Computed values

Q: What does binary-encounter-Bethe (BEB) theory on G0W0 levels//ωB97X-D3(BJ) give for gaseous BHEt (name: ethylhydridoboron) (remark: not checked against measurements)?
A: The Maxwellian electron-impact ionization rate coefficient at T<sub>e</sub> = 2 eV is 3.3e-16 m³/s, the Maxwellian electron-impact ionization rate coefficient at T<sub>e</sub> = 3 eV is 2.2e-15 m³/s, the Maxwellian electron-impact ionization rate coefficient at T<sub>e</sub> = 5 eV is 1.3e-14 m³/s and the Maxwellian electron-impact ionization rate coefficient at T<sub>e</sub> = 10 eV is 6.3e-14 m³/s.

Q: What does binary-encounter-Bethe (BEB) theory on G0W0 levels//ωB97X-D3(BJ) give for gaseous AlFBr2 (name: dibromofluoroaluminium) (remark: not checked against measurements)?
A: The Maxwellian electron-impact ionization rate coefficient at T<sub>e</sub> = 2 eV is 2.3e-16 m³/s, the Maxwellian electron-impact ionization rate coefficient at T<sub>e</sub> = 3 eV is 2.2e-15 m³/s, the Maxwellian electron-impact ionization rate coefficient at T<sub>e</sub> = 5 eV is 1.6e-14 m³/s and the Maxwellian electron-impact ionization rate coefficient at T<sub>e</sub> = 10 eV is 8.3e-14 m³/s.

Q: What does binary-encounter-Bethe (BEB) theory on G0W0 levels//ωB97X-D3(BJ) give for gaseous Al(EtCp)Me (name: (ethylcyclopentadienyl)(methyl)aluminium) (remark: not checked against measurements)?
A: The Maxwellian electron-impact ionization rate coefficient at T<sub>e</sub> = 2 eV is 1.8e-15 m³/s, the Maxwellian electron-impact ionization rate coefficient at T<sub>e</sub> = 3 eV is 9.1e-15 m³/s, the Maxwellian electron-impact ionization rate coefficient at T<sub>e</sub> = 5 eV is 4.5e-14 m³/s and the Maxwellian electron-impact ionization rate coefficient at T<sub>e</sub> = 10 eV is 2e-13 m³/s.

Task: estimate the binary-encounter-Bethe (BEB) theory on G0W0 levels//ωB97X-D3(BJ) result for gaseous MoO(OMe) (name: methoxooxomolybdenum) (remark: not checked against measurements).
Answer: Maxwellian electron-impact ionization rate coefficient at T<sub>e</sub> = 2 eV 5e-16 m³/s, Maxwellian electron-impact ionization rate coefficient at T<sub>e</sub> = 3 eV 3.3e-15 m³/s, Maxwellian electron-impact ionization rate coefficient at T<sub>e</sub> = 5 eV 1.8e-14 m³/s and Maxwellian electron-impact ionization rate coefficient at T<sub>e</sub> = 10 eV 8.6e-14 m³/s

Q: What does binary-encounter-Bethe (BEB) theory on G0W0 levels//ωB97X-D3(BJ) give for gaseous Ti(NH2) (name: amidotitanium) (remark: not checked against measurements)?
A: The Maxwellian electron-impact ionization rate coefficient at T<sub>e</sub> = 2 eV is 1.6e-15 m³/s, the Maxwellian electron-impact ionization rate coefficient at T<sub>e</sub> = 3 eV is 7e-15 m³/s, the Maxwellian electron-impact ionization rate coefficient at T<sub>e</sub> = 5 eV is 2.6e-14 m³/s and the Maxwellian electron-impact ionization rate coefficient at T<sub>e</sub> = 10 eV is 8.8e-14 m³/s.

Q: What does binary-encounter-Bethe (BEB) theory on G0W0 levels//ωB97X-D3(BJ) give for gaseous OsCp (name: (cyclopentadienyl)osmium) (remark: not checked against measurements; a structure keeps a stray imaginary mode)?
A: The Maxwellian electron-impact ionization rate coefficient at T<sub>e</sub> = 2 eV is 2.7e-15 m³/s, the Maxwellian electron-impact ionization rate coefficient at T<sub>e</sub> = 3 eV is 1.2e-14 m³/s, the Maxwellian electron-impact ionization rate coefficient at T<sub>e</sub> = 5 eV is 5e-14 m³/s and the Maxwellian electron-impact ionization rate coefficient at T<sub>e</sub> = 10 eV is 1.8e-13 m³/s.

Task: estimate the binary-encounter-Bethe (BEB) theory on G0W0 levels//ωB97X-D3(BJ) result for gaseous CClBr3 (name: tribromochloromethane) (remark: not checked against measurements).
Answer: Maxwellian electron-impact ionization rate coefficient at T<sub>e</sub> = 2 eV 4.9e-16 m³/s, Maxwellian electron-impact ionization rate coefficient at T<sub>e</sub> = 3 eV 4.2e-15 m³/s, Maxwellian electron-impact ionization rate coefficient at T<sub>e</sub> = 5 eV 2.7e-14 m³/s and Maxwellian electron-impact ionization rate coefficient at T<sub>e</sub> = 10 eV 1.4e-13 m³/s

Q: What does binary-encounter-Bethe (BEB) theory on G0W0 levels//ωB97X-D3(BJ) give for gaseous WCl2(NH2) (name: amidodichlorotungsten) (remark: not checked against measurements)?
A: The Maxwellian electron-impact ionization rate coefficient at T<sub>e</sub> = 2 eV is 6.6e-16 m³/s, the Maxwellian electron-impact ionization rate coefficient at T<sub>e</sub> = 3 eV is 4.6e-15 m³/s, the Maxwellian electron-impact ionization rate coefficient at T<sub>e</sub> = 5 eV is 2.6e-14 m³/s and the Maxwellian electron-impact ionization rate coefficient at T<sub>e</sub> = 10 eV is 1.2e-13 m³/s.

Task: estimate the binary-encounter-Bethe (BEB) theory on G0W0 levels//ωB97X-D3(BJ) result for gaseous RuF(OH) (name: fluoro(hydroxo)ruthenium) (remark: not checked against measurements).
Answer: Maxwellian electron-impact ionization rate coefficient at T<sub>e</sub> = 2 eV 2e-16 m³/s, Maxwellian electron-impact ionization rate coefficient at T<sub>e</sub> = 3 eV 1.7e-15 m³/s, Maxwellian electron-impact ionization rate coefficient at T<sub>e</sub> = 5 eV 1.1e-14 m³/s and Maxwellian electron-impact ionization rate coefficient at T<sub>e</sub> = 10 eV 5.9e-14 m³/s

Task: estimate the binary-encounter-Bethe (BEB) theory on Hartree-Fock orbitals with an ωB97M-V threshold result for gaseous Co(CO)(NO)(NMe3) (name: carbonyl(nitrosyl)(trimethylamine)cobalt) (remark: not checked against measurements; its ionization threshold is unsure; spin-contaminated).
Answer: Maxwellian electron-impact ionization rate coefficient at T<sub>e</sub> = 2 eV 4.6e-16 m³/s, Maxwellian electron-impact ionization rate coefficient at T<sub>e</sub> = 3 eV 2.9e-15 m³/s, Maxwellian electron-impact ionization rate coefficient at T<sub>e</sub> = 5 eV 1.8e-14 m³/s and Maxwellian electron-impact ionization rate coefficient at T<sub>e</sub> = 10 eV 9.9e-14 m³/s

Q: What does binary-encounter-Bethe (BEB) theory on G0W0 levels//ωB97X-D3(BJ) give for gaseous SnEt2 (name: diethyltin) (remark: not checked against measurements)?
A: The Maxwellian electron-impact ionization rate coefficient at T<sub>e</sub> = 2 eV is 1e-15 m³/s, the Maxwellian electron-impact ionization rate coefficient at T<sub>e</sub> = 3 eV is 6.1e-15 m³/s, the Maxwellian electron-impact ionization rate coefficient at T<sub>e</sub> = 5 eV is 3.2e-14 m³/s and the Maxwellian electron-impact ionization rate coefficient at T<sub>e</sub> = 10 eV is 1.4e-13 m³/s.

Task: estimate the binary-encounter-Bethe (BEB) theory on G0W0 levels//ωB97X-D3(BJ) result for gaseous ZnEt2(NHMe2) (name: (dimethylamine)diethylzinc) (remark: not checked against measurements).
Answer: Maxwellian electron-impact ionization rate coefficient at T<sub>e</sub> = 2 eV 8e-16 m³/s, Maxwellian electron-impact ionization rate coefficient at T<sub>e</sub> = 3 eV 5.6e-15 m³/s, Maxwellian electron-impact ionization rate coefficient at T<sub>e</sub> = 5 eV 3.3e-14 m³/s and Maxwellian electron-impact ionization rate coefficient at T<sub>e</sub> = 10 eV 1.7e-13 m³/s